Simulation summary

Task: estimate the PBEsol result for P diffusion along the coincidence interface of Mo(110) with Ti-terminated TiN(111) (matched at 14:13 surface cells, rotated by 0.8°, TiN strained by 0.2% and -2.7%) (remark: the same calculation in r2SCAN missed its lab check; an idealized interface).
Answer: migration barrier of the pair of substitutional P and a vacancy on Mo sites (along [-111]) 1.26 eV, migration barrier of the pair of substitutional P and a vacancy on Mo sites (along [1-12]) 1.26 eV, migration barrier of the P interstitial or interstitialcy (along [-111]) 2.61 eV and migration barrier of the P interstitial or interstitialcy (along [1-12]) 2.61 eV